Calculated properties

According to r²SCAN+U+rVV10, CrI2F2 in Cmmm has a nearest neighbours (Cr–F) of 1.96 Å and a nearest neighbours (Cr–I) of 2.76 Å. According to HSE06, Sr2ErCu2GaO7 in Ima2, #46 (remark: 4f moments left out) has a sizes of the largest moments within atomic spheres (Cu) of 0.67 μB. At the r²SCAN level, Ba2Ag2Ga in C2/m, #12 shows an elastic constant (C46) of 0.0 GPa. At the r²SCAN level, Nb4GeC2N in P-6m2, #187 shows a states at the Fermi level of 0.41 per eV per atom. At the r²SCAN level, Ti3VRu2 in P4/mmm, #123 shows an elastic constant (C11) of 336 GPa, an elastic constant (C12) of 84.9 GPa, an elastic constant (C13) of 107 GPa, an elastic constant (C33) of 327 GPa, an elastic constant (C44) of 86.9 GPa and an elastic constant (C66) of 84.6 GPa. At the r²SCAN+rVV10 level, Na2ZnSn2S6 in Fdd2, #43 shows a quadrupole coupling size (Zn) of 2.20 MHz, a highest NQR line (Zn) of 0.586 MHz, a field gradient Vzz (Sn) of 8.09 ×10²¹ V/m² and a field gradient's asymmetry (Sn) of 0.75. According to r²SCAN, Co5In6 in Immm, #71 has a volume of 16.4 Å³ per atom. At the r²SCAN+rVV10 level, YAuGeTe3 in Cmcm, #63 shows an interband onset of 0.64 eV, a sunlight absorbed by an opaque piece of 57 %, a daylight through a 10 nm film of 23 %, a width of hyperbolic range of 0.00 eV and a mean interband ε2 from 800 to 2500 nm of 2.9.